Computed values

r²SCAN run on Sr2Cu4Sb3As in P-4m2, no. 115 finished: copper 3d occupation number per atom = 9.8, occupied Cu 3d band centre relative to EF = -3.14 eV, antimony 5s occupation number per atom = 1.7, occupied Sb 5s band centre relative to EF = -9.70 eV, antimony 5p occupation number per atom = 4.2, occupied Sb 5p band centre relative to EF = -3.11 eV
r2SCAN+U run on Ni2MnFe3(PO4)6 in R3 finished: nickel 3d occupation number per atom = 8.1, occupied Ni 3d band centre relative to EF = -2.88 eV, manganese 3d occupation number per atom = 4.8, occupied Mn 3d band centre relative to EF = -4.49 eV, iron 3d occupation number per atom = 5.6, occupied Fe 3d band centre relative to EF = -5.76 eV